Simulation summary

r2SCAN+rVV10 predicts that the band of the twist of SiH2 bonded to two Ge (one mode per cell) at the reacting site after the step SiH2(g) → SiH2* (at the two atoms of one dimer (bare Ge and bare Ge)) on clean 2×1-reconstructed Si(001) surface (cell area 2.4 nm²) (remark: the product may have lower forms) has a harmonic frequency ω of 551 cm^-1 and a harmonic vibrational frequency upon H-to-D isotopic substitution of 394 cm^-1.
PBEsol at r2SCAN's lattice gives the complex formed by B replacing Si and Na in an interstitial position (B(Si)–Na(i)) in α-quartz SiO2 (charge +1, C1 symmetry, local vibrational mode: the 3rd highest of 4, in a phonon gap) (remark: its lab check passed, but had no case like this) a harmonic frequency ω of 900 cm^-1.